| formula | symmetry | system | functional | remark | result |
|---|---|---|---|---|---|
| Si (Fd-3m) with N on 1.56% of the Si sites (7.7×10²⁰ cm⁻³) | - | periodic array of neutral dopants, at the undoped r2SCAN lattice, site symmetry 3m, no spin-orbit coupling | LAK on r2SCAN geometries | not checked against measurements; another form is close in energy, and other methods may prefer it; other states lie between the host-like edges | computed dopant-induced band-gap change ΔEg between host-derived band edges -0.040 eV |
| dangling bond on twofold Al-coordinated O with H added near the interface between amorphous Al2O3 and a MoS2 monolayer | - | 0.9 Å into the a-Al2O3 from interface 2 | r2SCAN+rVV10 | one site in one model; a lower structure may be missing; not checked against measurements | passivation reaction energy (negative if exothermic) exchanging atoms with H2 molecules (Fermi level at mid-gap of monolayer MoS2) -1.18 eV |
| Ta at Hf's lattice site in an m-HfO2(001) stack between TaC(001) electrodes | - | 3.3 Å from the electrode's outer plane at interface 1, in the monoclinic HfO2, at a site bonded to 1 C + 5 O, 7.5×10¹³ per cm² | LAK | one site in one model; the defect moves or rebonds away from this site; includes another atom's leaving its site | Bader electrons gained by the electrode from the defect 0.73; Bader charge on Ta 2.71 e |
| Mo | Im-3m | silver diffusion via vacancies, Mo-site substitutional–vacancy pair, vacancy also on the Mo site | r2SCAN meta-GGA | - | net Bader charge of the Ag atom in the transition state -0.54 e; m_Ag at the TS 0.0 μ_B; transition-state relaxation volume -5.0 Å3; shortest Ag-Mo interatomic distance at the saddle point 2.71 angstrom |
| HfO2 | P21/c | monoclinic baddeleyite phase, a < b < c, β = 100°, strained along the (001) normal, all other strain components zero | r2SCAN meta-GGA | - | minimum phonon frequency over q-points commensurate with a small supercell at a tensile strain of 6.8% (excluding acoustic modes at Γ, imaginary given as negative) 2.18 THz |
| a-In-Ga-O (cation ratio In:Ga = 1:1) | - | O atom (neighbours Ga at 1.87 Å (which has 3 O), Ga at 1.94 Å (4 O), In at 2.04 Å (4 O); 2.58 Å from the defect) at an O vacancy (charge +1; the missing O was bonded to 1 In and 2 Ga; nearest metals Ga at 1.8 Å, Ga at 1.9 Å, In at 2.3 Å, In at 3.5 Å and Ga at 3.6 Å) | HSE06 on r2SCAN geometries | a learned potential made the glass; this form is never the stable one in HSE06 | s-projected atomic spin population (PAW sphere) 0.007 electrons; p spin population ρp inside the atom's PAW sphere 0.053 electrons |
| amorphous Si3N4 surface with 4.3 NH2 nm⁻² and 4.3 NH nm⁻² | - | reaction N-H* + WCl5 → N-WCl4* + HCl at a full inhibitor layer of acetic acid (bound by AcOH + NH2* → C2H3O2* + NH3; 4.3 per nm²), cell footprint 1.16 nm², gas pressure set to 10 Pa | transition-state theory on r2SCAN+rVV10 | not checked against measurements; its edge-sharing tetrahedra may be unusually reactive; one patch of a glass that a learned potential made; the slab has a lower form; with estimated vibrations | lg(A/s⁻¹) for the forward reaction of the adsorbed reactant, T = 400 °C 11.8; log10 of the first-order rate constant for reaction of the adsorbed species, in s⁻¹, at 400 °C -0.7 |
| gas-phase dissociative ionization e⁻ + GaH2(OtBu) → GaH(OtBu) + H⁺ + 2 e⁻ | - | - | PBE0-D3(BJ)//ωB97X-D3(BJ) | not checked against measurements | minimum energy thermochemically required for the reaction at 0 K 16.82 eV |
| Ga2O3 in the amorphous phase | - | O atom (bonded to 3 Ga; 1.73 Å from the defect) at interstitial H (charge +1; as a hydroxyl; nearest metals Ga at 2.4 Å, Ga at 2.5 Å, Ga at 2.5 Å, Ga at 2.7 Å and Ga at 2.8 Å) | r2SCAN meta-GGA | such values missed their lab check; a learned potential made the glass | C_Q(¹⁷O) 5.31 MHz; electric field gradient asymmetry parameter 0.32 |
| gaseous CHF2Cl | - | name: chlorodifluoromethane | ωB97M-V//ωB97X-D3(BJ) | - | vertical ionization energy 12.48 eV |
| conversion of Ni(CH3N(CH3)CHCH(CH3)O) to Ni plus CH3N(CH3)CHCH(CH3)O (all adsorbed) on a NiSi2(111) slab terminated by Si atoms | - | - | harmonic transition-state theory on rev-vdW-DF2 | this method missed its lab check on barriers | log10 of the forward rate constant in s⁻¹ at 200 °C 7.7; log10 of the forward rate constant in s⁻¹ at 300 °C 8.9; log10 of the forward rate constant in s⁻¹ at 400 °C 9.7; log10 of the reverse rate coefficient in s⁻¹ per surface site at 300 °C, for unit coverages of the reacting species 10.2 |
| wurtzite InN | P63mc | interstitial Cu | DD-RSH-CAM | - | nearest-neighbour Cu–N distance, charge state +2 1.99 angstrom; nearest-neighbour Cu–N distance, charge state +1 2.08 angstrom |
| pristine Cu(111) | - | ordered monolayer of the amine C10H6F17N (R-NH2 → RNH2*, R = 1H,1H,2H,2H-perfluorodecyl), 3.04 molecules/nm², 1 per cell | optB88-vdW on rev-vdW-DF2 geometries | not checked against measurements; noisy by about 0.05 eV | work function of the bare surface 5.06 eV |
| HfF4 adsorbed on the clean RuO2(110) surface | - | non-dissociative adsorption, θ = 0.85 nm⁻² | r2SCAN+rVV10 | the slab's magnetism is unchecked; the slab's magnetism is probably much exaggerated | Bader net charge on the adsorbed molecule or its fragments 0.01 e; change in work function on adsorption (ΔΦ) 1.23 eV; absolute value of the Hirshfeld magnetic moment on the adsorbate 0.05 μ_B |
| defective monoclinic Hf0.5Zr0.5O2 (P21/c) containing non-charge-compensated O vacancies, 3.12% of O sites | - | fully relaxed, single Hf16Zr16O62 SQS | HSE06 hybrid DFT | not checked against measurements | average low-frequency dielectric constant at constant strain 18.3; orientationally averaged ε∞ 4.74; lowest principal static dielectric constant at constant strain 15.3; intermediate principal component of the static permittivity tensor (clamped) 18.7; highest principal static relative permittivity at constant strain 20.7 |
| isolated slab with 6 metal-atom layers built from bulk ferroelectric Pca21 Hf0.5Zr0.5O2 in the (011) orientation | - | P ∥ c, alternating Hf/Zr planes, unpassivated | r2SCAN+rVV10 | not checked against measurements | relative energy of the parent bulk polymorph, referenced to bulk monoclinic P21/c 38.7 meV per cation |
| gaseous HfCpMe | - | name: (cyclopentadienyl)(methyl)hafnium | binary-encounter-Bethe (BEB) theory on Hartree-Fock orbitals with an ωB97M-V threshold | not checked against measurements; Hartree-Fock's electronic state may differ from DFT's; spin-contaminated | σ_max (total electron-impact ionization) 19.7 Å²; electron energy at the ionization cross section maximum 66 eV |
| Si2H6* → SiH3SiH2* + H* on acac-precovered Ir(111) (3.1 acac/nm²) | - | 1.61 nm² cell, acac: acetylacetonate | harmonic transition-state theory on RPBE//rev-vdW-DF2 | it may split as it lands; the layer has a lower arrangement that the search missed; the barrier may be too high, as the path starts above the reactants' lowest state; the layer rearranges into a higher form than its reference, and a lower one may exist; the search may have missed a lower arrangement of the layer; the saddle is mainly another motion than the bond's breaking; the reactant is unbound in this method, so this means little | log10 of the forward rate constant in s⁻¹ at 200 °C -4.8; log10 of the forward rate constant in s⁻¹ at 300 °C -2.1; log10 of the forward rate constant in s⁻¹ at 400 °C -0.1 |
| rutile SnO2 | - | nitrogen dopant on an oxygen site, ground-state structure at each charge state q | HSE06 hybrid DFT | not checked against measurements | acceptor ionization energy (0/-1) 2.49 eV; linear pressure coefficient of ε(0/-1) − E_VBM 4 meV/GPa; pressure coefficient of the (0/-1) transition level relative to the conduction band, as depth below the CBM 52 meV/GPa |
| amorphous In-Ga-Zn oxide (In:Ga:Zn = 1:4:1) | - | Ga atom (neighbours O at 1.84, 1.85 and 1.85 Å; H at 1.54 Å; nearest metal Zn at 2.90 Å; 1.54 Å from the defect) at an O vacancy holding one H (charge -1; as H on metal; the missing O was bonded to 1 In and 2 Ga; nearest metals Ga at 1.5 Å, In at 1.6 Å, Ga at 2.3 Å, Ga at 3.3 Å and Zn at 3.6 Å) | LAK ΔSCF on r2SCAN geometries | not checked against measurements; a learned potential made the glass; metals trap two of the electrons, and in HSE06 such forms are almost never as stable as charge +1; without the cell's charged background, about 0.2 eV higher per unit of positive charge | Ga 2p core-level binding energy shift relative to the Ga average in the defect-free film -0.38 eV |
| gas-phase dissociative electron attachment e⁻ + SiH3(StBu) → SiH2(StBu) + H⁻ | - | - | PBE0-D3(BJ)//ωB97X-D3(BJ) | not checked against measurements | minimum energy thermochemically required for the reaction at 0 K 2.98 eV |
| gaseous Re(NMe2) | - | name: (dimethylamido)rhenium | CCSD(T)//ωB97X-D3(BJ) | not checked against measurements | vertical ionization energy 6.83 eV; E(neutral) − E(anion) with both at the neutral equilibrium geometry 0.53 eV; electron affinity (adiabatic) 0.78 eV |
| the gas-phase ion-pair formation e⁻ + Zn(OtBu) → Zn⁺ + OtBu⁻ + e⁻ | - | - | PBE0-D3(BJ)//ωB97X-D3(BJ) | not checked against measurements | minimum energy thermochemically required for the reaction at 0 K 8.86 eV |
| the aqueous equilibrium [Sn(OH)3(H2O)3]⁺ ⇌ [Sn(OH)4(H2O)2] + H⁺ | - | - | DLPNO-CCSD(T)/CBS//B3LYP-D4 plus ωB97M-V/SMD solvation with no outer waters and a literature proton hydration energy | the same calculation in ωB97M-V/SMD missed its lab check; the method's mean absolute error on like measurements is 4.4 log units | pK_a at 25 °C 0.5 |
| sapphire (Al2O3) | - | interstitial hydrogen atom complexed with a nitrogen dopant on an oxygen site, charge +1, spin 1/2, about C1 symmetry, nucleus: O with 4 Al at 1.87 to 1.99 Å, 2.55 Å from the atom with the most spin | PBEsol on HSE06 geometries | - | isotropic hyperfine interaction with the oxygen-17 nucleus -12.3 MHz; ¹⁷O anisotropic hfi parameter (A∥ − a)/2 -15.0 MHz; oxygen-17 quadrupole coupling constant (QCC) 2.52 MHz; net unpaired spin inside the atomic Voronoi polyhedron 0.091 electrons |
| hydroxylated (101) face of α-cristobalite SiO2 with 4.9 OH nm⁻² present as single silanols | - | band of the Si-O stretch of OH bonded to Si (mixed with the bend of OH bonded to Si; motion of the slab's own bonds; 5 modes per cell) at the reacting site before the step O-H* + HfBr4 → O-HfBr3* + HBr, cell covering 1.6 square nanometres | r2SCAN+rVV10 | - | mean bond distance of the stretching bonds 1.630 angstrom; Cartesian interatomic force constant along the bond 26.3 eV/Å²; fraction of the band's vibrational character from the assigned motion 50 % |
| monoclinic (P21/c) ZrO2 with Al on 6.25% of the cation sites, Ce on 3.12% of the cation sites and compensating vacancies on 1.56% of the O sites | - | stress-free, one quasi-random Zr29Al2CeO63 cell | DFT-LDA | not checked against measurements | total energy relative to the ferroelectric orthorhombic phase (Pca21) -30.1 meV per formula unit |
| hydroxylated MgO(111) (bridging OH coverage 13.1 nm⁻²) | - | reaction OH* + MeSO3H → O3SMe* + H2O (surface group's replacement), cell cross-section 0.91 nm² parallel to the surface | r2SCAN+rVV10 | the saddle covers only a later part of the step; the saddle may be that of another motion | ZPE(TS) − ZPE(initial state of the path) -0.01 eV; ΔZPE of the transition state relative to the separated reactants 0.01 eV |
| isolated slab with 6 metal-atom layers built from bulk ferroelectric Pca21 ZrO2 in the (001) orientation | - | polar c axis, 1 O replaced by 2 Cl apiece on each surface per 27 Å² cell, faces labeled by the as-cut polarization | LDA on r2SCAN+rVV10 geometries | not checked against measurements | relative energy of the parent bulk polymorph, referenced to bulk monoclinic P21/c 40.1 meV per cation |
| Si | - | substitutional tin complexed with substitutional sulfur, M_tot = 1 μ_B at q = +1, M_tot = 0 μ_B at q = 0 | r2SCAN meta-GGA | - | ΔQ (+1/0) 0.33 amu^½ Å; largest shift in atomic position between the relaxed +1 and 0 charge states 0.02 angstrom |
| underdense amorphous InGaZnO4 of density 4.75 g/cm³ | - | In atom (bonded to 5 O; 3.09 Å from the defect) at an O vacancy (charge 0; the missing O was bonded to 1 Ga and 2 Zn; nearest metals Ga at 1.5 Å, Zn at 1.7 Å, Zn at 2.8 Å, In at 3.1 Å and Ga at 3.6 Å) | r2SCAN meta-GGA | not checked against measurements; a learned potential made the glass; with the core hole its sign may differ | initial-state In 1s core-level binding energy shift relative to the In average in the defect-free film 0.04 eV; initial-state indium 1s core-electron binding energy minus that of the same atom without the defect -0.04 eV |
| bare wurtzite ZnO(10-10) | - | recoil ejection of O from the surface, T = 0 K, cell area A = 1.34 nm², E_recoil = 7.07 eV, outward and ⊥ surface, outermost O bound to 3 substrate Zn atoms, single trajectory | r2SCAN molecular dynamics | - | atomic-sphere magnetic moment of the O at t = 5.95 fs 0.00 μ_B; atomic-sphere magnetic moment of the O at t = 12.71 fs 0.00 μ_B; atomic-sphere magnetic moment of the O at t = 19.88 fs 0.52 μ_B; atomic-sphere magnetic moment of the O at t = 30.82 fs 1.20 μ_B; atomic-sphere magnetic moment of the O at t = 43.82 fs 1.32 μ_B; atomic-sphere magnetic moment of the O at t = 61.75 fs 1.44 μ_B |